Task: estimate the rev-vdW-DF2 result for Bi_4 on H-terminated Si(100)-(2×1), one H per dimer atom (lowest total energy among the structures sampled, no cluster-surface reaction) (remark: the same calculation in r2SCAN+rVV10 missed its lab check; rests on an intact structure that is metastable against reacting with the surface).
Answer: binding energy per atom relative to isolated adatoms (positive = bound) 2.06 eV and dissociation energy for loss of one atom as an isolated adatom 3.43 eV

Task: estimate the DFT (r2SCAN) result for a pair made of W on the In site and the O self-interstitial in monoclinic InGaZnO<sub>4</sub> (IGZO) [P2/m] (Ga and Zn arranged in rows, +1 charge state, 6-fold oxygen-coordinated In site, bond lengths 2.17 to 2.23 Å) (remark: such values missed their lab check).
Answer: defect-induced change in the 1s binding energy of one oxygen atom 1.0 Å from the center of the defect (initial-state model, relative to the perfect crystal) 0.22 eV, initial-state O 1s core-level binding energy shift relative to the pristine crystal, averaged over 2 atoms at 1.9 Å from the defect center (lower value of 2 inequivalent site types at that distance) 0.49 eV, O 1s BE shift vs. defect-free bulk in the initial-state approximation (single atom 1.9 Å from the defect centre, higher-valued of 2 environments at this distance) 0.69 eV, O 1s binding-energy shift from the defect-free crystal in the initial-state approximation (average of 3 atoms 2.9 Å from the defect center) 0.38 eV, defect-induced change in the 1s binding energy of one oxygen atom 3.3 Å from the center of the defect (initial-state model, relative to the perfect crystal) -0.41 eV and initial-state O 1s core-level binding-energy shift relative to the perfect crystal, averaged over 2 atoms 3.6 Å from the defect center (3rd highest value among 3 site types at that distance) 0.34 eV

Q: What does optB88-vdW//rev-vdW-DF2 give for the reaction CHCHC* → CHC* + CH* on Ru(10-11) (remark: not checked against measurements)?
A: The energy change of the surface reaction, each species adsorbed on its own is -0.62 eV.

Q: What does r2SCAN on HSE06 geometries give for Co on the Ga site in monoclinic gallium oxide (charge +1, spin 1/2, on the Ga site with 6 O at a mean 2.00 Å, about Cs symmetry, nucleus: Ga with 6 O at 1.92 to 2.13 Å, 3.09 Å from the atom with the most spin, mean of 2 alike)?
A: The nuclear quadrupole coupling constant (NQCC) of gallium-69 is 9.86 MHz and the net unpaired spin inside the atomic Voronoi polyhedron is 0.001 electrons.

Q: What does DFT (r2SCAN) give for near-interface V_O, monoclinic HfO<sub>2</sub>(001) on amorphous SiO<sub>2</sub> (distance to interface 1 = 3.4 Å, in a-SiO<sub>2</sub>, Si coordination number 2) (remark: one site in one model; the same calculation in HSE06 missed its lab check)?
A: The Fermi level above the monoclinic HfO<sub>2</sub> VBM at which charge states +2 and 0 have equal formation energy is 1.58 eV.

Q: What does transition-state theory on r2SCAN+rVV10 give for the reaction Mo(C6H6)2 → C12H11Mo* + H* (by C-H scission, on the surface's metal atoms) at a full inhibitor layer of butanethiol (bound by BuSH → C4H9S* + ½ H2; 5.6 per nm²) on bare TiN(100) (1.78 nm² cell, gas at 10 Pa) (remark: not checked against measurements; a structure isn't fully relaxed; from a constrained structure, not a true saddle; its electronic state is in doubt; the final products' energy is unknown; the inhibitors move aside, over an unknown barrier; the reference layer relaxed to a lower form; with estimated vibrations)?
A: The base-10 logarithm of the per-site net rate in s⁻¹ at 150 °C, assuming no competing reactions is -78.3, the base-10 logarithm of the per-site net rate in s⁻¹ at 250 °C, assuming no competing reactions is -63.3 and the base-10 logarithm of the per-site net rate in s⁻¹ at 350 °C, assuming no competing reactions is -53.1.

Q: What does RPBE ΔSCF on r2SCAN+rVV10 geometries give for a C atom (in C11H13Hf; bonded to 3 H and Hf, and to Mo of the surface) of reacted HfCp2Me2 (split into C11H13Hf (on Mo) and CH3 (on Mo)) on bare Mo(110) slab (surface coverage 0.89 nm⁻²) (remark: its lab check passed, but had no case like this; other products may be lower)?
A: The binding energy E<sub>b</sub> of the carbon 1s level with respect to the Fermi energy after calibration to one experimental line is 283.48 eV.

Q: What does harmonic transition-state theory on rev-vdW-DF2 give for the reaction Nb(CH3NCH2)* → Nb* + CH3NCH2* on Si-terminated NbSi2(10-12) (remark: this method missed its lab check on barriers; the surface itself rearranges)?
A: The decadic logarithm of the forward rate coefficient in s⁻¹ at 200 °C is -0.4, the decadic logarithm of the forward rate coefficient in s⁻¹ at 300 °C is 1.7, the decadic logarithm of the forward rate coefficient in s⁻¹ at 400 °C is 3.2 and the log10 k<sub>b</sub> (s⁻¹ per site, unit coverages) at 300 °C is 5.5.

Q: What does ωB97M-V//r2SCAN+rVV10 give for the reaction [C4H10N]H* + Ru(EtCp)2 → [C4H10N]Ru(EtCp)* + EtCpH (Ru(EtCp)2 = bis(ethylcyclopentadienyl)ruthenium) at a full inhibitor layer of butylamine (bound by BuNH2 → C4H11N*; 1.7 per nm²) on amorphous Si3N4 with 4.3 NH2 and 4.3 NH per nm² (1.16 nm² cell) (remark: not checked against measurements; a spectator ligand has slipped on or left its metal; its edge-sharing tetrahedra may be unusually reactive; one patch of a glass that a learned potential made; other bonds change too; the slab has a lower form)?
A: The E(adsorbed products) − E(separated reactants) is 2.70 eV.

Task: estimate the HSE06-D3(BJ)//r2SCAN+rVV10 result for an inhibitor layer of hexafluoroacetylacetone (enol) (bound by Hhfac + OH* → C5HO2F6* + H2O) on SiOCH model surface of methylated a-SiO<sub>2</sub> (2.8 Si-CH<sub>3</sub>/nm², 1.4 OH/nm²) (1.45 nm² surface unit cell) (remark: r2SCAN+rVV10 missed its lab check on layers' densities and losses; another form might fill its gaps; one patch of a glass that a learned potential made; the slab may have a lower form; this layer may not form).
Answer: saturation coverage, until sites run out or further molecules gain over 0.6 eV less than the first 0.7 molecules per nm²

Q: What does HISS give for a Si dangling bond (backed by three O) with added Cl near the interface of SiO2 on the polar faces of 4H-SiC (4.6 Å into the amorphous SiO2 from interface 1, the Si face, (0001), of 4H-SiC against SiO2) (remark: one site in one model; the site was built around H, so may be tight; a lower structure may be missing; not checked against measurements)?
A: The passivation energy E<sub>pass</sub> vs. Cl<sub>2</sub> molecules at E<sub>F</sub> = E<sub>v</sub> + E<sub>g</sub>/2 of 4H-SiC (exothermic if negative) is -2.92 eV and the passivation reaction energy (negative if exothermic) from HCl, releasing 1/2 H2 (Fermi level at mid-gap of 4H-SiC) is -1.90 eV.

Q: What does r2SCAN+rVV10 give for a free-standing (011) film of 8 cation layers cut from polar orthorhombic (Pca21) Hf0.5Zr0.5O2 (polar axis c, Hf and Zr in alternate planes, with 2 × (OH⁻ added on the positive face and H⁺ added on the negative face) per 37 Å² cell) (remark: not checked against measurements; sensitive to the arrangement of H)?
A: The vacuum level (VL) offset of the +P face with respect to the −P face is 0.85 eV.

Task: estimate the DFT-PBEsol result for the band of the antisymmetric Hf-Cl stretch of Cl bonded to Hf (2 modes per cell) at the reacting site after the step HfCl4 → HfCl3* + Cl* on bare copper (111) substrate (0.9 nm² supercell) (remark: such values missed their lab check in r2SCAN+rVV10; the product may have lower forms).
Answer: intensity-weighted band centre (harmonic) 365 cm⁻¹

Task: estimate the ωB97M-V//ωB97X-D3(BJ) result for gaseous Mo(allyl)3 (name: tris(allyl)molybdenum).
Answer: lowest-energy spin multiplicity 2

Task: estimate the r2SCAN+rVV10 result for a freestanding anatase-phase (I41/amd) TiO<sub>2</sub> nanosheet with (112) faces and 6 cation layers (nothing adsorbed on either face) (remark: not checked against measurements).
Answer: avg. cation Bader charge, cation layer no. 1 from surface, avg. of both faces 2.25 e, avg. cation Bader charge, cation layer no. 2 from surface, avg. of both faces 2.36 e and avg. cation Bader charge, cation layer no. 3 from surface, avg. of both faces 2.35 e

Q: What does DFT (r2SCAN) give for substitutional Ta in germanium-I (M<sub>tot</sub> = 1 μ_B at q = 0, M<sub>tot</sub> = 2 μ_B at q = -1) (remark: such energies were too low in their lab check)?
A: The vertical emission energy for radiative capture of an electron by the defect in charge state 0 is 0.28 eV, the E<sub>abs</sub> for electron photoemission to the conduction band from q = -1 (vertical) is 0.34 eV, the vertical luminescence energy for valence-band hole capture, initial defect charge -1 is 0.11 eV and the vertical optical transition energy for hole ionization at q = 0 is 0.17 eV.

Task: estimate the rev-vdW-DF2 result for CH<sub>2</sub>CHCH<sub>2</sub> adlayer on the Si-terminated NiSi<sub>2</sub> (111) facet (1.15 nm² surface supercell) (remark: the surface itself rearranges; a forced packing, past saturation).
Answer: WF at 8.7 per nm² 3.94 eV, layer-averaged Bader charge of the adsorbates at a surface density of 8.7 nm⁻² -0.60 e, WF at 9.5 per nm² 3.84 eV and layer-averaged Bader charge of the adsorbates at a surface density of 9.5 nm⁻² -0.65 e

Q: What does dielectric-dependent range-separated hybrid r2SCAN give for fluorine adatom on free-standing single-layer 1T-ZrSe<sub>2</sub> (remark: depends on the cell's size; the same atoms are lower as another defect; a charge is only barely stable; such values missed their lab check)?
A: The donor level (+1/0) above E<sub>v</sub> is 0.01 eV, the donor ionization energy (+1/0) is 1.81 eV and the charge-state transition energy E(+1/0) on the absolute vacuum scale is -6.49 eV.

Task: estimate the rev-vdW-DF2 result for solid Ga(C8H20N3)H2 (C8H20N3 has SMILES CN(C)CC[N-]CCN(C)C) (molecular crystal, space group Pbcn, 4 formula units per primitive cell).
Answer: average gallium–nitrogen bond length 2.177 angstrom, closest intermolecular H···H contact 2.12 angstrom, closest approach of carbon and hydrogen atoms in different molecules 2.86 angstrom and closest intermolecular C···C contact 3.51 angstrom

Q: What does DFT (r2SCAN) give for an interstitial O2 molecule in amorphous In-Ga-Zn oxide (In:Ga:Zn = 1:1:4) (mean over sites beside voids, Fermi level at the conduction band minimum, against O2 gas) (remark: a learned potential made the glass; not checked against measurements, and a related check on crystals missed; without dispersion)?
A: The E<sub>f</sub> (q = 0) is 0.49 eV, the E<sub>f</sub> (q = -1) is -0.06 eV and the E<sub>f</sub> (q = -2) is -0.17 eV.

Task: estimate the ωB97X-D3(BJ) result for the transition state of the gas-phase reaction C6H5NH2 + SiH(OSiH3)3 → H2 + Si(OSiH3)3(NHC6H5) (singlet path; second reactant: a molecular model of a hydride; surface modeled: silica).
Answer: interatomic distance R(H-N) of the cleaving bond 1.12 angstrom, MBO of the breaking H–N bond 0.61, interatomic distance R(Si-H) of the cleaving bond 2.20 angstrom, MBO of the breaking Si–H bond 0.25, length of the forming H–H bond 1.31 angstrom and forming H···H Mayer bond order 0.38

Q: What does PBEsol on rescaled r2SCAN geometries give for a free-standing 4.12 nm thick (0001) film of WC [P-6m2] (29 atomic layers, both faces W-terminated)?
A: The g(E<sub>F</sub>), electronic density of states per atom at the Fermi level is 0.162 states/(eV atom).

Q: What does ωB97M-V/SMD//B3LYP-D4 give for the third transition state in the aqueous cleavage of the Si-O bond of Si(OSiH3)2F-OSiH3 (a cluster model of SiO2) by F⁻ (3 further explicit waters, etchant at 1 mol/L, associative path; at this point: 3 H transfers)?
A: The WBI of the Si–O bond to the leaving group is 0.46, the IAO net charge q(Si) of the central atom is 1.86 e and the IAO atomic charge on the departing O atom is -0.97 e.

Task: estimate the ωB97M-V//ωB97X-D3(BJ) result for the gas-phase dissociation Hf(NMe2)3(NEtMe)⁺ → Hf(NMe2)3⁺ + NEtMe (remark: not checked against measurements).
Answer: dissociation energy D_0 2.48 eV